With HISS, we obtain for a defect pair of a Sc substitutional on Si and a Sc substitutional on Si in 4H-carborundum (on two quasi-cubic Si lattice sites, total spin moment 1 μB in the -1 charge state and 0 μB in the -2 charge state) (remark: the pair isn't bound at some charges; such values missed their lab check) a vertical emission energy if radiative (electron capture at charge -1) of 2.02 eV, a vertical photoionization energy (electron release from charge -2) of 2.87 eV, a vertical emission energy if radiative (hole capture at charge -2) of 0.81 eV and a vertical photoionization energy (hole release from charge -1) of 1.66 eV.
Calculations on Pt on Si's site next to S on Si's site in diamond cubic Si in Fd-3m (net spin 0 μB at charge +2 and 1 μB at charge +1) with HSE06 (remark: such energies were too low in their lab check) yield a vertical emission energy if radiative (electron capture at charge +2) of 0.73 eV, a vertical photoionization energy (electron release from charge +1) of 0.98 eV, a vertical emission energy if radiative (hole capture at charge +1) of 0.16 eV and a vertical photoionization energy (hole release from charge +2) of 0.41 eV.
With HISS, we obtain for a defect pair of a C substitutional on O and a F substitutional on O in α-quartz silicon(IV) oxide (total spin moment of 0 μB in the +1 charge state and 1 μB in the 0 charge state) (remark: such values missed their lab check) a vertical emission energy if radiative (electron capture at charge +1) of 5.57 eV, a vertical photoionization energy (electron release from charge 0) of 8.14 eV, a vertical emission energy if radiative (hole capture at charge 0) of 0.84 eV and a vertical photoionization energy (hole release from charge +1) of 3.41 eV.
Calculations on Ge on Al's site next to a vacancy of O in alpha-Al2O3 in R-3c (net spin 0 μB at charge +3 and 1 μB at charge +2, in a metastable form at charge +3) with HSE06 (remark: one charge is never the lowest (negative U); the pair isn't bound at some charges; such energies were too low in their lab check) yield a vertical emission energy if radiative (electron capture at charge +3) of 4.07 eV, a vertical photoionization energy (electron release from charge +2) of 7.50 eV, a vertical emission energy if radiative (hole capture at charge +2) of 0.61 eV and a vertical photoionization energy (hole release from charge +3) of 4.04 eV.
Calculations on a defect pair of an O-site vacancy and a Zr-site vacancy in ordered Hf₀.₅Zr₀.₅O₂ in Pc (on the O sublattice with 1 Hf and 2 Zr neighbours, average bond length 2.11 Å, total magnetization 0 μB for q = -2 and 1 μB for q = -3) with DD-r²SCAN (remark: the host also self-traps holes; such values missed their lab check) yield a vertical emission energy if radiative (hole capture at charge -3) of 4.14 eV.
With DD-r²SCAN, we obtain for a N substitutional on O in monoclinic zirconium oxide in P2₁/c (O site in a shell of 3 Zr, mean radius 2.09 Å, charge states +4 and +3 with net moments of 1 μB and 0 μB respectively, the +4 state being metastable) (remark: it has rearranged away from the named sites; one charge is never the lowest (negative U); the spin is unsure; such values missed their lab check) a vertical emission energy if radiative (electron capture at charge +4) of 2.84 eV and a vertical photoionization energy (electron release from charge +3) of 5.57 eV.
Calculations on a Ni substitutional on Y in C-type yttrium(III) oxide (Y site in a shell of 6 O, mean radius 2.28 Å, charge states -2 and -3 with net moments of 1 μB and 0 μB respectively, the -2 state being metastable) with HSE06 (remark: it has rearranged away from the named sites; the host also self-traps holes; such energies were too low in their lab check) yield a vertical emission energy if radiative (hole capture at charge -3) of 4.06 eV.
With r²SCAN, we obtain for a Mg substitutional on Hf in hafnium dioxide (HfO₂) in Pca2₁ (spin state with total moment 1 μB for defect charge +1 and 0 μB for defect charge 0, metastable form of the defect at charge 0) (remark: the same atoms are lower as another defect; such energies were too low in their lab check) a vertical emission energy if radiative (electron capture at charge +1) of 3.53 eV and a vertical photoionization energy (hole release from charge +1) of 1.41 eV.
With DD-r²SCAN, we obtain for Au on Ga's site in β-Ga2O3 in C2/m (on the Ga site with 6 O neighbours at a mean 2.00 Å, net spin 1 μB at charge +1 and 0 μB at charge 0) (remark: the host also self-traps holes; such values missed their lab check) a vertical emission energy if radiative (hole capture at charge 0) of 1.44 eV and a vertical photoionization energy (hole release from charge +1) of 3.88 eV.
With HSE06, we obtain for a Ni substitutional on Sn in tetragonal rutile tin(IV) oxide (total spin moment of 3 μB in the -1 charge state and 2 μB in the -2 charge state) (remark: the spin is unsure; such energies were too low in their lab check) a vertical emission energy if radiative (electron capture at charge -1) of 0.15 eV, a vertical photoionization energy (electron release from charge -2) of 1.60 eV, a vertical emission energy if radiative (hole capture at charge -2) of 1.27 eV and a vertical photoionization energy (hole release from charge -1) of 2.71 eV.
Calculations on Au on In's site in bixbyite In2O3 in Ia-3 (on the In site with 6 O neighbours at a mean 2.19 Å, net spin 1 μB at charge +1 and 0 μB at charge 0, in a metastable form at charge +1) with DD-r²SCAN (remark: one charge is never the lowest (negative U); the host also self-traps holes; such values missed their lab check) yield a vertical emission energy if radiative (hole capture at charge 0) of 0.59 eV and a vertical photoionization energy (hole release from charge +1) of 2.60 eV.
Calculations on a defect pair of substitutional Mg and a C vacancy in diamond (carbon) (total spin moment of 2 μB in the -2 charge state and 1 μB in the -3 charge state) with HISS (remark: an unsure charge correction; such values missed their lab check) yield a vertical emission energy if radiative (electron capture at charge -2) of 1.31 eV, a vertical photoionization energy (electron release from charge -3) of 1.57 eV, a vertical emission energy if radiative (hole capture at charge -3) of 4.45 eV and a vertical photoionization energy (hole release from charge -2) of 4.71 eV.